Computed values

clean CoSi2(111) surface with Si–Co–Si trilayer termination, surface Co atom (bonded to 7 Si, and to Si of the adsorbate; 0.5 Å below the adsorbate-free surface's top heavy atom) beside reacted SiH3(NEt2) (split into C4H12NSi (on Co and Si) and H (on Co and Si)), at a coverage of 0.91/nm²; PBEsol ΔSCF on r²SCAN+rVV10 geometries (remark: its lab check passed, but had no case like this; other products may be lower); Co 2p3/2 binding energy shift relative to the substrate peak 0.19 eV
C-substituted Hf0.5Zr0.5O2 (monoclinic, P21/c) with a C cation fraction of 3.12%, fully relaxed Zr16Hf15CO64 supercell, one special quasi-random structure; r²SCAN+rVV10; monoclinic cell angle 99.3 degrees; cell volume normalized per cation site 34.78 Å3
MoO2(NH3)Cl on Mo/N-terminated β-Mo2N(001); optB88-vdW//rev-vdW-DF2 (remark: the same calculation in rev-vdW-DF2 missed its lab check; some starts fell apart, so it may be short-lived); formation energy referenced to solid Mo and gas-phase HCl, NH3, H2O and H2 -5.19 eV
organosilicate glass (SiCOH) with one methyl group to each Si (modelled as Si22C22O33H66), one HCl molecule; rev-vdW-DF2 on r²SCAN+rVV10 geometries (remark: not checked against measurements; the glass is a bond-switching model; in some cells a lower path may be missing, or the top is approximate, as no saddle converged, or one of the path's saddles is unconfirmed, so the barrier may be too low); 5-cell median of the bottleneck energy on the easiest permeation path through the glass, relative to the permeant in vacuum 0.11 eV; median diffusion barrier over 5 cells (highest point on the lowest-barrier path through the glass, relative to the lowest-energy site) 0.56 eV
intermediate of the gas-phase ligand exchange InCp + AlH3 → InH + AlH2Cp, on the singlet surface, new bonds made with the old ones still present; r²SCAN-D4//ωB97X-D3(BJ) (remark: not checked against measurements); enthalpy minus the summed enthalpies of the isolated reactants, all at 298 K -62.3 kJ/mol
Ne + Co system (two neutral atoms in free space), pair energy minus the sum of the isolated-atom energies, lowest state found; scalar-relativistic ωB97M-V (remark: not checked against measurements); interaction potential at an internuclear distance of 1.6 Å 2.920 eV; interaction potential at an internuclear distance of 1.8 Å 1.459 eV; interaction potential at an internuclear distance of 2 Å 0.844 eV; interaction potential at an internuclear distance of 2.2 Å 0.515 eV; interaction potential at an internuclear distance of 2.4 Å 0.307 eV; interaction potential at an internuclear distance of 2.6 Å 0.175 eV
wurtzite indium nitride in #186, sodium in an interstitial position; DD-RSH-CAM (remark: a lower state may be missing; this method missed its lab check); highest stable charge state 1 e; lower limit of the stable charge states 0.00 e
pristine (110) facet of W, ordered monolayer of the alkyne C14H26 (R-C≡CH → RCC* + ½ H2, R = dodecyl), coverage 4.04 molecules nm⁻², 2 per surface cell; BEEF-vdW on rev-vdW-DF2 geometries (remark: this kind of calculation missed its lab check; such changes were mostly too negative); change in work function after coating (Δφ) -1.03 eV
amorphous Si3N4 surface with 4.3 NH2 nm⁻² and 4.3 NH nm⁻², (tert-butylimido)tris(dimethylamido)tantalum adsorbed, in-plane cell area 1.16 nm², pressure of the gas 10 Pa; transition-state theory on r²SCAN+rVV10 (remark: not checked against measurements; crowded by its periodic images; one patch of a glass that a learned potential made; the slab has a lower form); log10 of the equilibrium fractional coverage by the intact molecule at 250 °C, ignoring reactions -5.1
amorphous In-Ga-Zn-O (In:Ga:Zn = 1:3:2), In atom (bonded to 6 O at 2.14 to 2.26 Å), defect-free, melt-quenched sample 2; HSE06 on r²SCAN geometries (remark: such values missed their lab check, which had only other elements; a learned potential made the glass); nuclear quadrupole interaction constant C_Q(¹¹⁵In) 123 MHz
diamond cubic Si in Fd-3m, C on Si's site next to interstitial O, charge 0, Cs symmetry, atom: the defect's C, with 4 Si as neighbours; r²SCAN; ωE (stiffest axis, all other atoms clamped) 635 cm^-1; middle principal Einstein frequency of the atom with the rest of the lattice held fixed 573 cm^-1; Einstein wavenumber along the softest principal axis (all other atoms fixed) 530 cm^-1
lone copper adatom at an A step on Cu(111) whose edge has germanium in every second site; transition-state theory on PBEsol with r²SCAN+rVV10's prefactor (remark: the same calculation in r2SCAN+rVV10 missed its lab check on barriers; the added element's arrangement is assumed; only a scale, as the barrier is under 3 kT); single-path rate of terrace migration by hopping at 100 °C 1.4e+11 s⁻¹; single-path rate of terrace migration by hopping at 250 °C 3e+11 s⁻¹; single-path rate of terrace migration by hopping at 400 °C 4.6e+11 s⁻¹